Simulation summary

La3As2Bi (space group P-3m1); r2SCAN meta-GGA; lowest zone-center optical phonon frequency (negative if imaginary): 67.98 cm^-1
GaInLi<sub>2</sub>Se<sub>4</sub> (space group No. 82); r2SCAN meta-GGA; lowest zone-center optical phonon frequency (negative if imaginary): 69.70 cm^-1; average high-frequency dielectric constant: 5.339; long-wavelength refractive index n<sub>∞</sub> averaged over polarisation directions: 2.311; birefringence (n<sub>e</sub> − n<sub>o</sub>): 0.082
SnZrO<sub>4</sub> (space group No. 65); GGA-PBEsol; lowest zone-center optical phonon frequency (negative if imaginary): 116.8 cm^-1; average lattice thermal conductivity at room temperature: 26.41 W m⁻¹ K⁻¹; direction-averaged lattice contribution to the thermal conductivity at room temperature with every element isotopically pure: 27.09 W m⁻¹ K⁻¹
cubic perovskite NbBaO<sub>3</sub>; HSE06 hybrid DFT; lowest zone-center optical phonon frequency (negative if imaginary): 134.4 cm^-1
PbAlPt (space group No. 216); r2SCAN meta-GGA; lowest zone-center optical phonon frequency (negative if imaginary): 133.1 cm^-1
YCu3P2 (space group P-3m1); HSE06 hybrid DFT; lowest zone-center optical phonon frequency (negative if imaginary): 97.18 cm^-1
AlNaSe<sub>2</sub> (space group No. 15), under biaxial strain of -1.6% in the (001) plane; HISS; lowest zone-center optical phonon frequency (negative if imaginary): 64.14 cm^-1
PdRh<sub>2</sub>MgB (space group No. 123); GGA-PBEsol; lowest zone-center optical phonon frequency (negative if imaginary): 108.3 cm^-1; phonon-limited basal-plane resistivity at room temperature: 40.18 μΩ cm; phonon-limited electrical resistivity ρ<sub>c</sub> at room temperature: 40.39 μΩ cm; total EPC strength λ: 0.589; conduction-electron mean free path at room temperature: 3.661 nm
Cd3SnTe4 (space group R-3m); r2SCAN meta-GGA; lowest zone-center optical phonon frequency (negative if imaginary): 33.71 cm^-1
LiAu<sub>3</sub>Y<sub>4</sub> (space group No. 123); HSE12s; lowest zone-center optical phonon frequency (negative if imaginary): 39.11 cm^-1
AlPdF<sub>6</sub> (space group No. 12); vdW-DF-cx; lowest zone-center optical phonon frequency (negative if imaginary): 88.72 cm^-1
CdInIr<sub>2</sub> (space group No. 123); MACE-MPA-0 (machine-learned potential); lowest zone-center optical phonon frequency (negative if imaginary): 92.85 cm^-1
AgSr<sub>2</sub> (space group No. 58); r2SCAN meta-GGA; lowest zone-center optical phonon frequency (negative if imaginary): 40.63 cm^-1
SbI<sub>3</sub>Br<sub>2</sub>Cl<sub>6</sub> (space group No. 2), pressure: 1.5 GPa; r²SCAN+D3(BJ); lowest zone-center optical phonon frequency (negative if imaginary): 45.41 cm^-1
Cu<sub>2</sub>LuLaO<sub>2</sub>S<sub>2</sub> (space group No. 99); GGA-PBEsol; lowest zone-center optical phonon frequency (negative if imaginary): 50.51 cm^-1; average high-frequency dielectric constant: 7.804; long-wavelength refractive index n<sub>∞</sub> averaged over polarisation directions: 2.794
LaHfRh2 (space group P4/mmm); SG4; lowest zone-center optical phonon frequency (negative if imaginary): 62.45 cm^-1
SrBaAsI (space group No. 160), under biaxial strain of +0.8% in the (11-20) plane; MACE-MPA-0 (machine-learned potential); lowest zone-center optical phonon frequency (negative if imaginary): 45.49 cm^-1
CdZn<sub>3</sub>Be<sub>2</sub>Se<sub>2</sub>Te<sub>4</sub> (space group No. 5), +1% uniaxial deformation along [100]; HSE06 hybrid DFT; lowest zone-center optical phonon frequency (negative if imaginary): 47.81 cm^-1
Ga<sub>7</sub>N<sub>3</sub>Sb<sub>4</sub> (space group No. 146); GGA-PBEsol; lowest zone-center optical phonon frequency (negative if imaginary): 61.31 cm^-1
PbFe<sub>2</sub>Sr<sub>3</sub>O<sub>9</sub> (space group No. 164); r2SCAN meta-GGA; lowest zone-center optical phonon frequency (negative if imaginary): -60.99 cm^-1
PtTiGeSi (space group Pmn21); MACE-MPA-0 (machine-learned potential); lowest zone-center optical phonon frequency (negative if imaginary): 61.86 cm^-1
ZnAg<sub>2</sub>Cu<sub>2</sub> (space group No. 139), in the Pd<sub>2</sub>Ag<sub>2</sub>Zn lattice; r2SCAN meta-GGA; lowest zone-center optical phonon frequency (negative if imaginary): 67.89 cm^-1
In<sub>2</sub>AuPd (space group No. 164), under biaxial strain of +3% in the (0001) plane; r2SCAN meta-GGA; lowest zone-center optical phonon frequency (negative if imaginary): 73.09 cm^-1
InLa<sub>3</sub>S (space group No. 221); PET-OMat-S (machine-learned potential); lowest zone-center optical phonon frequency (negative if imaginary): 43.82 cm^-1